Calculated properties

Calculations on Hg2CdS3 (Cc, monoclinic) with r²SCAN+rVV10 yield a shear modulus G of 14 GPa and a Young's modulus (Y) of 39 GPa. Calculations on α-beryllium sulfate with HSE06 hybrid DFT yield a calculated minimum direct energy gap of 9.52 eV.